Calculated properties

1. trigonal Cs2 I6 Na1 V1 (No. 164): LDA (remark: doubtful: it includes the strain energy of another functional's geometry) formation energy per atom -1.3 eV atom⁻¹
2. rhombohedral F6 Ge1 Li2 (No. 146): LDA (remark: doubtful: it includes the strain energy of another functional's geometry) formation energy per atom -2.9 eV atom⁻¹
3. BaCaAl4Se4Te4 (C222): PET-MAD-S 1.6 (machine-learned potential) formation energy per atom -1.2 eV atom⁻¹
4. Ba4IrSe6 (R-3c): PBEsol formation energy per atom -1.5 eV atom⁻¹
5. tetragonal Fe1 Ni1 Pd2 (No. 139): PET-OMat-S (machine-learned potential) formation energy per atom -0.1 eV atom⁻¹
6. Ag2SnSbTe4 (P2/m): PBEsol formation energy per atom -0.1 eV atom⁻¹
7. orthorhombic S1 Se1 Te2 Zn4 (No. 39): PBEsol formation energy per atom -0.5 eV atom⁻¹
8. rhombohedral C1 Cd1 Ti2 (No. 166): MS0 (remark: doubtful: it includes the strain energy of another functional's geometry) formation energy per atom -0.6 eV atom⁻¹
9. tetragonal Al4 C1 N2 Se1 (No. 121): mBEEF formation energy per atom -0.9 eV atom⁻¹
10. tetragonal Bi1 In1 Sc1 (No. 129): LDA formation energy per atom -0.4 eV atom⁻¹
11. trigonal Au1 Br1 Cu1 I1 (No. 156): PBEsol formation energy per atom -0.1 eV atom⁻¹
12. monoclinic Al1 Ga1 S1 Se2 (No. 8), ordered, space group Cm, 57% unlike pairs: PBEsol formation energy per atom -0.7 eV atom⁻¹
13. tetragonal Al1 Cd1 Ga1 Pd5 (No. 107): AM05 (remark: doubtful: it includes the strain energy of another functional's geometry) formation energy per atom -0.6 eV atom⁻¹
14. orthorhombic Ag2 Al1 Cu2 (No. 44): LDA (remark: doubtful: it includes the strain energy of another functional's geometry) formation energy per atom 0.0 eV atom⁻¹
15. monoclinic Hf3 S5 Se1 (No. 8): LDA (remark: doubtful: it includes the strain energy of another functional's geometry) formation energy per atom -1.6 eV atom⁻¹
16. monoclinic Bi2 Ge1 Sb2 Sn1 Te8 (No. 6): SevenNet-0 (machine-learned potential) (remark: doubtful: it includes the strain energy of another functional's geometry) formation energy per atom -0.2 eV atom⁻¹
17. monoclinic Na2 S3 Sb2 Se1 (No. 12): r2SCAN formation energy per atom -0.8 eV atom⁻¹
18. YbPd5Al2 (I4/mmm): HSE06 (remark: doubtful: it includes the strain energy of another functional's geometry) formation energy per atom -1.0 eV atom⁻¹
19. monoclinic Cl6 Na2 Pu1 (No. 12): PBEsol formation energy per atom -1.8 eV atom⁻¹
20. monoclinic S1 Se4 Te1 Zn6 (No. 12): PET-MAD-S 1.6 (machine-learned potential) formation energy per atom -0.5 eV atom⁻¹
21. tetragonal Ag4 Ba3 La1 (No. 123): r2SCAN formation energy per atom -0.2 eV atom⁻¹
22. tetragonal Rh1 V7 (No. 139): LDA (remark: doubtful: it includes the strain energy of another functional's geometry) formation energy per atom -0.2 eV atom⁻¹
23. cubic Po1 Sn1 (No. 216): LDA formation energy per atom 0.2 eV atom⁻¹
24. rhombohedral In4 Se8 Sn1 (No. 160): PBEsol formation energy per atom -0.5 eV atom⁻¹
25. rhombohedral Bi1 La1 O6 Pb1 Zr1 (No. 146): vdW-DF2 formation energy per atom -2.7 eV atom⁻¹
26. tetragonal ordered W0.5Mo0.5O3 (No. 123): revTPSS (remark: doubtful: it includes the strain energy of another functional's geometry) formation energy per atom -1.8 eV atom⁻¹
27. Al2B3N3As2 (R3m): r²SCAN+rVV10 formation energy per atom -0.4 eV atom⁻¹
28. trigonal Co2 Ga3 (No. 164): PBEsol formation energy per atom -0.3 eV atom⁻¹
29. hexagonal Ge2 Ru1 Tl3 Y3 (No. 189): optB88-vdW formation energy per atom -0.4 eV atom⁻¹
30. monoclinic Ni1 Si3 V1 (No. 10): HSE06 (remark: doubtful: the cell isn't fully relaxed) formation energy per atom -0.2 eV atom⁻¹
31. triclinic As1 P2 Sb1 Sn2 Zn2 (No. 1): PET-MAD-S 1.6 (machine-learned potential) formation energy per atom -0.2 eV atom⁻¹
32. tetragonal Mn3 Ni5 (No. 139): MS-B86bl (remark: doubtful: it includes the strain energy of another functional's geometry) formation energy per atom -0.1 eV atom⁻¹